Calculated properties

ZrIr$_{5}$P [P4/mmm, tetragonal] by PET-MAD-S 1.6 (machine-learned potential) => bulk modulus 249 GPa
Mg$_{2}$ZnSn$_{3}$O$_{6}$ [Fmm2, orthorhombic] by MACE-MPA-0 (machine-learned potential) => bulk modulus 77 GPa
LiTlC [F$\bar{4}$3m, cubic] by WC => bulk modulus 82 GPa
Ta$_{5}$Pt$_{2}$ [I4/mmm, tetragonal] by EAM (force field) (remark: doubtful: it relaxed to a cell whose proportions differ from the given one's by over 8%) => bulk modulus 192 GPa
Hf$_{3}$ZrTa$_{2}$Nb$_{2}$Ge$_{4}$ [C2, monoclinic] by SevenNet-l3i5 (machine-learned potential) => bulk modulus 147 GPa
In6P4SbAs [Cm] by PET-MAD-S 1.6+D3(BJ) (machine-learned potential) => bulk modulus 61 GPa
RbCuS [P63/mmc] by HSE03 => bulk modulus 41 GPa
Mg$_{2}$Pt$_{3}$Zn$_{3}$ [Amm2, orthorhombic] by PET-MAD-S 1.6 (machine-learned potential) => bulk modulus 125 GPa
IrCu$_{5}$ [R32, rhombohedral] by GGA-PBEsol => bulk modulus 197 GPa
CuPtAl2 [Pmmm] by MACE-MPA-0 (machine-learned potential) (remark: doubtful: it relaxed to a cell whose proportions differ from the given one's by over 8%) => bulk modulus 159 GPa
Rb$_{4}$MgP$_{2}$ [R$\bar{3}$m, rhombohedral] by SevenNet-0 (machine-learned potential) => bulk modulus 13 GPa
BaHgGa2Al [I-4m2] by HSE => bulk modulus 51 GPa
TaTi5C3 [P31m] by GFN1-xTB (tight binding) => bulk modulus 207 GPa
MoWAl [Cmcm, orthorhombic] by PET-OMat-S (machine-learned potential) => bulk modulus 199 GPa
TaCuAl [P$\bar{6}$2m, hexagonal] by GGA-PBEsol => bulk modulus 173 GPa
Mg$_{2}$Sn$_{3}$PbAs$_{4}$ [Pm, monoclinic] by MACE-MPA-0 (machine-learned potential) => bulk modulus 38 GPa
rock-salt LaP by GGA-PBEsol => bulk modulus 78 GPa [experimental value: bulk modulus 67 GPa]
Zn$_{6}$STe$_{5}$ [C222, orthorhombic] by Stillinger-Weber (force field) => bulk modulus 67 GPa
Mo4SiC2P [P-6m2] by PET-OMAD-S (machine-learned potential) => bulk modulus 216 GPa
RhCo$_{4}$ [R$\bar{3}$m, rhombohedral] by PET-OMat-S (machine-learned potential) => bulk modulus 175 GPa
Os4Al3Si [P4/mmm] by PET-OMat-S (machine-learned potential) => bulk modulus 239 GPa
In$_{2}$Ga$_{2}$Se$_{3}$Te [Cm, monoclinic] by rVV10 => bulk modulus 29 GPa
Ga2SSe2 [Cc] by GGA-PBEsol => bulk modulus 32 GPa
Cu3WAs2 [P-4m2] by HSE => bulk modulus 135 GPa
Ba$_{2}$CaAl [P4mm, tetragonal] by HSE => bulk modulus 14 GPa
Cu$_{3}$ScAl$_{2}$O$_{6}$ [C2/m, monoclinic] by GGA-PBEsol => bulk modulus 168 GPa
V$_{3}$Cu [Cmmm, orthorhombic] by GGA-PBEsol => bulk modulus 189 GPa
YInS$_{2}$ [P6$_{3}$/mmc, hexagonal] by MACE-MPA-0 (machine-learned potential) => bulk modulus 33 GPa
Ga4AlP4As [I-4m2] by PET-OMAD-S (machine-learned potential) => bulk modulus 76 GPa
In$_{2}$GaP$_{2}$Sb [Cm, monoclinic] by GGA-PBEsol => bulk modulus 60 GPa
Y$_{3}$Fe$_{2}$Hg [P4/mmm, tetragonal] by HISS (remark: not the ground state; doubtful) => bulk modulus 64 GPa
KLi$_{3}$TiS$_{4}$ [P$\bar{4}$3m, cubic] by PET-MAD-S 1.6+D3(BJ) (machine-learned potential) => bulk modulus 27 GPa